Simulation summary

[r2SCAN with spin–orbit coupling + Boltzmann transport with a constant mean free path] PtHg4 (Im-3m), DFT-r2SCAN optimised crystal structure (remark: the same calculation in r2SCAN missed its lab check): ordinary low-field Hall coefficient RH at 295 K (negative for electrons) = 27.1 ×10⁻¹⁰ m³/C
[r2SCAN with spin–orbit coupling + Boltzmann transport with a constant relaxation time] Hf5GaSn3 (P63/mcm), r2SCAN structure (remark: the same calculation in r2SCAN missed its lab check on Hall coefficients for a constant mean free path; so anisotropic that a polycrystal's value can lie far from the mean): ordinary low-field Hall coefficient RH for B ∥ a at 295 K (negative for electrons) = 1.45 ×10⁻¹⁰ m³/C, ordinary weak-field Hall coefficient at 295 K with the field along the c axis (negative for electron-like carriers) = 1.95 ×10⁻¹⁰ m³/C, ordinary Hall coefficient R0 in the weak-field limit at 295 K, averaged over directions (negative for electron-like carriers) = 1.62 ×10⁻¹⁰ m³/C
[r2SCAN + Boltzmann transport with a constant mean free path] CaPdIn4 (Cmcm), r2SCAN structure, axes a < c < b (remark: this method missed its lab check): ordinary low-field Hall coefficient RH for B ∥ a at 295 K (negative for electrons) = 2.42 ×10⁻¹⁰ m³/C, ordinary RH (B ∥ b, B → 0, 295 K) = 0.340 ×10⁻¹⁰ m³/C, ordinary weak-field Hall coefficient at 295 K with the field along the c axis (negative for electron-like carriers) = 2.87 ×10⁻¹⁰ m³/C, ordinary Hall coefficient R0 in the weak-field limit at 295 K, averaged over directions (negative for electron-like carriers) = 1.88 ×10⁻¹⁰ m³/C
[PBEsol + Boltzmann transport with a constant relaxation time] Mg2TiIr5B2 (P4/mbm), DFT-r2SCAN optimised crystal structure (remark: the same calculation in r2SCAN missed its lab check on Hall coefficients for a constant mean free path; the mean Hall coefficient's sign depends on the scattering that is assumed; so anisotropic that a polycrystal's value can lie far from the mean): ordinary low-field Hall coefficient RH for B ∥ a at 295 K (negative for electrons) = 4.36 ×10⁻¹⁰ m³/C, ordinary weak-field Hall coefficient at 295 K with the field along the c axis (negative for electron-like carriers) = -12.2 ×10⁻¹⁰ m³/C, ordinary Hall coefficient R0 in the weak-field limit at 295 K, averaged over directions (negative for electron-like carriers) = -1.16 ×10⁻¹⁰ m³/C
[r2SCAN + Boltzmann transport with a constant relaxation time] CaPtGe2 (Immm), r²SCAN geometry, a < b < c setting (remark: this method missed its lab check on Hall coefficients for a constant mean free path; a component's sign depends on the scattering that is assumed; so anisotropic that a polycrystal's value can lie far from the mean): ordinary low-field Hall coefficient RH for B ∥ a at 295 K (negative for electrons) = -2.75 ×10⁻¹⁰ m³/C, ordinary RH (B ∥ b, B → 0, 295 K) = 1.85 ×10⁻¹⁰ m³/C, ordinary weak-field Hall coefficient at 295 K with the field along the c axis (negative for electron-like carriers) = 0.509 ×10⁻¹⁰ m³/C, ordinary Hall coefficient R0 in the weak-field limit at 295 K, averaged over directions (negative for electron-like carriers) = -0.129 ×10⁻¹⁰ m³/C
[LAK + Boltzmann transport with a constant relaxation time] TaRhP (Pnma), relaxed using the r2SCAN functional, b the shortest axis and c the longest (remark: the same calculation in r2SCAN missed its lab check on Hall coefficients for a constant mean free path): ordinary low-field Hall coefficient RH for B ∥ a at 295 K (negative for electrons) = -0.734 ×10⁻¹⁰ m³/C, ordinary RH (B ∥ b, B → 0, 295 K) = -3.54 ×10⁻¹⁰ m³/C, ordinary weak-field Hall coefficient at 295 K with the field along the c axis (negative for electron-like carriers) = -0.829 ×10⁻¹⁰ m³/C, ordinary Hall coefficient R0 in the weak-field limit at 295 K, averaged over directions (negative for electron-like carriers) = -1.70 ×10⁻¹⁰ m³/C
[r2SCAN with spin–orbit coupling + Boltzmann transport with a constant relaxation time] LaIrAs (I41md), r2SCAN structure (remark: the same calculation in r2SCAN missed its lab check on Hall coefficients for a constant mean free path; a component's sign depends on the scattering that is assumed): ordinary low-field Hall coefficient RH for B ∥ a at 295 K (negative for electrons) = 2.93 ×10⁻¹⁰ m³/C, ordinary weak-field Hall coefficient at 295 K with the field along the c axis (negative for electron-like carriers) = -0.785 ×10⁻¹⁰ m³/C, ordinary Hall coefficient R0 in the weak-field limit at 295 K, averaged over directions (negative for electron-like carriers) = 1.69 ×10⁻¹⁰ m³/C
[PBEsol + Boltzmann transport with electron-phonon scattering] Cu2ScAl (Fm-3m) (remark: the same calculation in r2SCAN missed its lab check on Hall coefficients for a constant mean free path): ordinary low-field Hall coefficient RH at 295 K (negative for electrons) = 0.447 ×10⁻¹⁰ m³/C, lattice-scattering-limited Hall mobility at 295 K = 3.3 cm²/Vs
[PBEsol + Boltzmann transport with a constant mean free path] Mg3Pt (P6_3/mmc), DFT-r2SCAN optimised crystal structure (remark: the same calculation in r2SCAN missed its lab check; a component's sign depends on the scattering that is assumed): ordinary low-field Hall coefficient RH for B ∥ a at 295 K (negative for electrons) = -0.381 ×10⁻¹⁰ m³/C, ordinary weak-field Hall coefficient at 295 K with the field along the c axis (negative for electron-like carriers) = 1.07 ×10⁻¹⁰ m³/C, ordinary Hall coefficient R0 in the weak-field limit at 295 K, averaged over directions (negative for electron-like carriers) = 0.105 ×10⁻¹⁰ m³/C
[r2SCAN + Boltzmann transport with a constant relaxation time] La2NiGa10 (I4/mmm), DFT-r2SCAN optimised crystal structure (remark: this method missed its lab check on Hall coefficients for a constant mean free path; a component's sign depends on the scattering that is assumed; so anisotropic that a polycrystal's value can lie far from the mean): ordinary low-field Hall coefficient RH for B ∥ a at 295 K (negative for electrons) = 14.0 ×10⁻¹⁰ m³/C, ordinary weak-field Hall coefficient at 295 K with the field along the c axis (negative for electron-like carriers) = 5.36 ×10⁻¹⁰ m³/C, ordinary Hall coefficient R0 in the weak-field limit at 295 K, averaged over directions (negative for electron-like carriers) = 11.1 ×10⁻¹⁰ m³/C
[r2SCAN + Boltzmann transport with a constant mean free path] orthorhombic Y3Ge5, DFT-r2SCAN optimised structure, a0 < c0 < b0 (remark: this method missed its lab check; a component's sign depends on the scattering that is assumed; the bands' parts of the mean Hall coefficient nearly cancel, so unequal scattering could change even its sign; so anisotropic that a polycrystal's value can lie far from the mean): ordinary low-field Hall coefficient RH for B ∥ a at 295 K (negative for electrons) = 6.31 ×10⁻¹⁰ m³/C, ordinary RH (B ∥ b, B → 0, 295 K) = 7.32 ×10⁻¹⁰ m³/C, ordinary weak-field Hall coefficient at 295 K with the field along the c axis (negative for electron-like carriers) = 2.06 ×10⁻¹⁰ m³/C, ordinary Hall coefficient R0 in the weak-field limit at 295 K, averaged over directions (negative for electron-like carriers) = 5.23 ×10⁻¹⁰ m³/C
[LAK + Boltzmann transport with a constant mean free path] Ta2Te3 (C2/m), relaxed using the r2SCAN functional, b the shortest axis and a the longest (remark: the same calculation in r2SCAN missed its lab check; without dispersion, so weakly bound layers or chains may lie too far apart; so anisotropic that a polycrystal's value can lie far from the mean): ordinary Hall coefficient R0 in the weak-field limit at 295 K, averaged over directions (negative for electron-like carriers) = -12.8 ×10⁻¹⁰ m³/C
[r2SCAN with spin–orbit coupling + Boltzmann transport with a constant mean free path] HfCuSiAs (P4/nmm), DFT-r2SCAN optimised crystal structure (remark: the same calculation in r2SCAN missed its lab check; a component's sign depends on the scattering that is assumed; so anisotropic that a polycrystal's value can lie far from the mean): ordinary low-field Hall coefficient RH for B ∥ a at 295 K (negative for electrons) = -8.94 ×10⁻¹⁰ m³/C, ordinary weak-field Hall coefficient at 295 K with the field along the c axis (negative for electron-like carriers) = 0.062 ×10⁻¹⁰ m³/C, ordinary Hall coefficient R0 in the weak-field limit at 295 K, averaged over directions (negative for electron-like carriers) = -5.94 ×10⁻¹⁰ m³/C
[r2SCAN + Boltzmann transport with a constant mean free path] CaPdSn2 (Cmcm), DFT-r2SCAN optimised structure, a0 < c0 < b0 (remark: this method missed its lab check; a component's sign depends on the scattering that is assumed; the bands' parts of the mean Hall coefficient nearly cancel, so unequal scattering could change even its sign): ordinary low-field Hall coefficient RH for B ∥ a at 295 K (negative for electrons) = -2.04 ×10⁻¹⁰ m³/C, ordinary RH (B ∥ b, B → 0, 295 K) = 3.95 ×10⁻¹⁰ m³/C, ordinary weak-field Hall coefficient at 295 K with the field along the c axis (negative for electron-like carriers) = 2.89 ×10⁻¹⁰ m³/C, ordinary Hall coefficient R0 in the weak-field limit at 295 K, averaged over directions (negative for electron-like carriers) = 1.60 ×10⁻¹⁰ m³/C
[r2SCAN + Boltzmann transport with a constant relaxation time] antiperovskite Sc3InC, DFT-r2SCAN optimised crystal structure (remark: this method missed its lab check on Hall coefficients for a constant mean free path; its Fermi surface is small, so slight doping could change this greatly): ordinary low-field Hall coefficient RH at 295 K (negative for electrons) = -164 ×10⁻¹⁰ m³/C
[HSE06 + Boltzmann transport with a constant mean free path] Zr2Ag (I4/mmm), DFT-r2SCAN optimised crystal structure (remark: the same calculation in r2SCAN missed its lab check; the mean Hall coefficient's sign depends on the scattering that is assumed): ordinary low-field Hall coefficient RH for B ∥ a at 295 K (negative for electrons) = 4.39 ×10⁻¹⁰ m³/C, ordinary weak-field Hall coefficient at 295 K with the field along the c axis (negative for electron-like carriers) = 1.11 ×10⁻¹⁰ m³/C, ordinary Hall coefficient R0 in the weak-field limit at 295 K, averaged over directions (negative for electron-like carriers) = 3.29 ×10⁻¹⁰ m³/C
[r2SCAN + Boltzmann transport with a constant relaxation time] Mg3In (P6_3/mmc), DFT-r2SCAN optimised crystal structure (remark: this method missed its lab check on Hall coefficients for a constant mean free path; the mean Hall coefficient's sign depends on the scattering that is assumed): ordinary low-field Hall coefficient RH for B ∥ a at 295 K (negative for electrons) = 0.230 ×10⁻¹⁰ m³/C, ordinary weak-field Hall coefficient at 295 K with the field along the c axis (negative for electron-like carriers) = -0.232 ×10⁻¹⁰ m³/C, ordinary Hall coefficient R0 in the weak-field limit at 295 K, averaged over directions (negative for electron-like carriers) = 0.076 ×10⁻¹⁰ m³/C
[r2SCAN + Boltzmann transport with a constant relaxation time] Nb3Te4 (P6_3/m), DFT-r2SCAN optimised crystal structure (remark: this method missed its lab check on Hall coefficients for a constant mean free path; without dispersion, so weakly bound layers or chains may lie too far apart; a component's sign depends on the scattering that is assumed; so anisotropic that a polycrystal's value can lie far from the mean; numerically unsure, as it hardly conducts in one direction): ordinary low-field Hall coefficient RH for B ∥ a at 295 K (negative for electrons) = -7.97 ×10⁻¹⁰ m³/C, ordinary weak-field Hall coefficient at 295 K with the field along the c axis (negative for electron-like carriers) = 107 ×10⁻¹⁰ m³/C, ordinary Hall coefficient R0 in the weak-field limit at 295 K, averaged over directions (negative for electron-like carriers) = 30.3 ×10⁻¹⁰ m³/C
[r2SCAN + Boltzmann transport with a constant relaxation time] Zr2Al4C5 (R-3m), r2SCAN structure (remark: this method missed its lab check on Hall coefficients for a constant mean free path; so anisotropic that a polycrystal's value can lie far from the mean): ordinary low-field Hall coefficient RH for B ∥ a at 295 K (negative for electrons) = 9.17 ×10⁻¹⁰ m³/C, ordinary weak-field Hall coefficient at 295 K with the field along the c axis (negative for electron-like carriers) = -8.78 ×10⁻¹⁰ m³/C, ordinary Hall coefficient R0 in the weak-field limit at 295 K, averaged over directions (negative for electron-like carriers) = 3.18 ×10⁻¹⁰ m³/C
[r2SCAN + Boltzmann transport with electron-phonon scattering] Ni2B (I4/mcm) (remark: this method missed its lab check on Hall coefficients for a constant mean free path): ordinary low-field Hall coefficient RH for B ∥ a at 295 K (negative for electrons) = 1.03 ×10⁻¹⁰ m³/C, ordinary weak-field Hall coefficient at 295 K with the field along the c axis (negative for electron-like carriers) = -0.637 ×10⁻¹⁰ m³/C, ordinary Hall coefficient R0 in the weak-field limit at 295 K, averaged over directions (negative for electron-like carriers) = 0.478 ×10⁻¹⁰ m³/C, phonon-limited Hall mobility at 295 K from direction-averaged transport coefficients = 6.0 cm²/Vs
[r2SCAN + Boltzmann transport with a constant mean free path] ZrOsSi (Pnma), relaxed using the r2SCAN functional, b the shortest axis and c the longest (remark: this method missed its lab check; it has a gap, or nearly one, in some functional, so may be no metal; a component's sign depends on the scattering that is assumed; the bands' parts of the mean Hall coefficient nearly cancel, so unequal scattering could change even its sign): ordinary low-field Hall coefficient RH for B ∥ a at 295 K (negative for electrons) = 73.0 ×10⁻¹⁰ m³/C, ordinary RH (B ∥ b, B → 0, 295 K) = 60.5 ×10⁻¹⁰ m³/C, ordinary weak-field Hall coefficient at 295 K with the field along the c axis (negative for electron-like carriers) = -37.7 ×10⁻¹⁰ m³/C, ordinary Hall coefficient R0 in the weak-field limit at 295 K, averaged over directions (negative for electron-like carriers) = 31.9 ×10⁻¹⁰ m³/C
[LAK + Boltzmann transport with a constant mean free path] IrTe2 (P-3m1), r2SCAN structure (remark: the same calculation in r2SCAN missed its lab check; without dispersion, so weakly bound layers or chains may lie too far apart; the mean Hall coefficient's sign depends on the scattering that is assumed): ordinary low-field Hall coefficient RH for B ∥ a at 295 K (negative for electrons) = 1.93 ×10⁻¹⁰ m³/C, ordinary weak-field Hall coefficient at 295 K with the field along the c axis (negative for electron-like carriers) = 3.79 ×10⁻¹⁰ m³/C, ordinary Hall coefficient R0 in the weak-field limit at 295 K, averaged over directions (negative for electron-like carriers) = 2.55 ×10⁻¹⁰ m³/C
[LAK + Boltzmann transport with a constant relaxation time] orthorhombic Cu2GeSe3 (Imm2), DFT-r2SCAN optimised structure, a0 < c0 < b0 (remark: the same calculation in r2SCAN missed its lab check on Hall coefficients for a constant mean free path; its Fermi surface is small, so slight doping could change this greatly; it has a gap, or nearly one, in some functional, so may be no metal; a component's sign depends on the scattering that is assumed; so anisotropic that a polycrystal's value can lie far from the mean): ordinary low-field Hall coefficient RH for B ∥ a at 295 K (negative for electrons) = -228 ×10⁻¹⁰ m³/C, ordinary RH (B ∥ b, B → 0, 295 K) = -44.3 ×10⁻¹⁰ m³/C, ordinary weak-field Hall coefficient at 295 K with the field along the c axis (negative for electron-like carriers) = -219 ×10⁻¹⁰ m³/C, ordinary Hall coefficient R0 in the weak-field limit at 295 K, averaged over directions (negative for electron-like carriers) = -164 ×10⁻¹⁰ m³/C
[HSE06 + Boltzmann transport with a constant mean free path] YCu2Si2 (I4/mmm), DFT-r2SCAN optimised crystal structure (remark: the same calculation in r2SCAN missed its lab check): ordinary low-field Hall coefficient RH for B ∥ a at 295 K (negative for electrons) = 3.98 ×10⁻¹⁰ m³/C, ordinary weak-field Hall coefficient at 295 K with the field along the c axis (negative for electron-like carriers) = 2.22 ×10⁻¹⁰ m³/C, ordinary Hall coefficient R0 in the weak-field limit at 295 K, averaged over directions (negative for electron-like carriers) = 3.39 ×10⁻¹⁰ m³/C
[r2SCAN + Boltzmann transport with a constant mean free path] LuCoC2 (Amm2), r²SCAN geometry, a < b < c setting (remark: this method missed its lab check; a component's sign depends on the scattering that is assumed; the bands' parts of the mean Hall coefficient nearly cancel, so unequal scattering could change even its sign; so anisotropic that a polycrystal's value can lie far from the mean): ordinary low-field Hall coefficient RH for B ∥ a at 295 K (negative for electrons) = 7.85 ×10⁻¹⁰ m³/C, ordinary RH (B ∥ b, B → 0, 295 K) = 1.48 ×10⁻¹⁰ m³/C, ordinary weak-field Hall coefficient at 295 K with the field along the c axis (negative for electron-like carriers) = -6.35 ×10⁻¹⁰ m³/C, ordinary Hall coefficient R0 in the weak-field limit at 295 K, averaged over directions (negative for electron-like carriers) = 0.992 ×10⁻¹⁰ m³/C
[r2SCAN + Boltzmann transport with a constant relaxation time] Sc2RuSi2 (C2/m), relaxed using the r2SCAN functional, b the shortest axis and a the longest (remark: this method missed its lab check on Hall coefficients for a constant mean free path; a component's sign depends on the scattering that is assumed; so anisotropic that a polycrystal's value can lie far from the mean): ordinary Hall coefficient R0 in the weak-field limit at 295 K, averaged over directions (negative for electron-like carriers) = 6.89 ×10⁻¹⁰ m³/C
[r2SCAN + Boltzmann transport with a constant mean free path] MoP2 (Cmc2_1), DFT-r2SCAN optimised structure, a0 < c0 < b0 (remark: this method missed its lab check; a component's sign depends on the scattering that is assumed; so anisotropic that a polycrystal's value can lie far from the mean): ordinary low-field Hall coefficient RH for B ∥ a at 295 K (negative for electrons) = -14.1 ×10⁻¹⁰ m³/C, ordinary RH (B ∥ b, B → 0, 295 K) = 7.49 ×10⁻¹⁰ m³/C, ordinary weak-field Hall coefficient at 295 K with the field along the c axis (negative for electron-like carriers) = -20.5 ×10⁻¹⁰ m³/C, ordinary Hall coefficient R0 in the weak-field limit at 295 K, averaged over directions (negative for electron-like carriers) = -9.02 ×10⁻¹⁰ m³/C
[r2SCAN with spin–orbit coupling + Boltzmann transport with a constant mean free path] Ba3Al2Sn2 (Immm), r²SCAN geometry, a < b < c setting (remark: the same calculation in r2SCAN missed its lab check; the mean Hall coefficient's sign depends on the scattering that is assumed; so anisotropic that a polycrystal's value can lie far from the mean): ordinary low-field Hall coefficient RH for B ∥ a at 295 K (negative for electrons) = 11.6 ×10⁻¹⁰ m³/C, ordinary RH (B ∥ b, B → 0, 295 K) = -35.3 ×10⁻¹⁰ m³/C, ordinary weak-field Hall coefficient at 295 K with the field along the c axis (negative for electron-like carriers) = -3.33 ×10⁻¹⁰ m³/C, ordinary Hall coefficient R0 in the weak-field limit at 295 K, averaged over directions (negative for electron-like carriers) = -9.01 ×10⁻¹⁰ m³/C
[LAK + Boltzmann transport with a constant relaxation time] SrZn2 (Imma), DFT-r2SCAN optimised structure, a0 < c0 < b0 (remark: the same calculation in r2SCAN missed its lab check on Hall coefficients for a constant mean free path; a component's sign depends on the scattering that is assumed): ordinary low-field Hall coefficient RH for B ∥ a at 295 K (negative for electrons) = -3.43 ×10⁻¹⁰ m³/C, ordinary RH (B ∥ b, B → 0, 295 K) = 4.91 ×10⁻¹⁰ m³/C, ordinary weak-field Hall coefficient at 295 K with the field along the c axis (negative for electron-like carriers) = 4.50 ×10⁻¹⁰ m³/C, ordinary Hall coefficient R0 in the weak-field limit at 295 K, averaged over directions (negative for electron-like carriers) = 1.99 ×10⁻¹⁰ m³/C
[LAK + Boltzmann transport with a constant mean free path] Pd15P2 (R-3), DFT-r2SCAN optimised crystal structure (remark: the same calculation in r2SCAN missed its lab check; the mean Hall coefficient's sign depends on the scattering that is assumed): ordinary low-field Hall coefficient RH for B ∥ a at 295 K (negative for electrons) = 0.766 ×10⁻¹⁰ m³/C, ordinary weak-field Hall coefficient at 295 K with the field along the c axis (negative for electron-like carriers) = -0.696 ×10⁻¹⁰ m³/C, ordinary Hall coefficient R0 in the weak-field limit at 295 K, averaged over directions (negative for electron-like carriers) = 0.279 ×10⁻¹⁰ m³/C
[LAK + Boltzmann transport with a constant mean free path] Al2Y (Fd-3m), DFT-r2SCAN optimised crystal structure (remark: the same calculation in r2SCAN missed its lab check): ordinary low-field Hall coefficient RH at 295 K (negative for electrons) = 3.03 ×10⁻¹⁰ m³/C
[r2SCAN with spin–orbit coupling + Boltzmann transport with a constant relaxation time] costibite CoSbS (Pmn2_1), r²SCAN geometry, a < b < c setting (remark: the same calculation in r2SCAN missed its lab check on Hall coefficients for a constant mean free path; its Fermi surface is small, so slight doping could change this greatly; it has a gap, or nearly one, in some functional, so may be no metal; a component's sign depends on the scattering that is assumed): ordinary low-field Hall coefficient RH for B ∥ a at 295 K (negative for electrons) = 135 ×10⁻¹⁰ m³/C, ordinary RH (B ∥ b, B → 0, 295 K) = 401 ×10⁻¹⁰ m³/C, ordinary weak-field Hall coefficient at 295 K with the field along the c axis (negative for electron-like carriers) = 326 ×10⁻¹⁰ m³/C, ordinary Hall coefficient R0 in the weak-field limit at 295 K, averaged over directions (negative for electron-like carriers) = 287 ×10⁻¹⁰ m³/C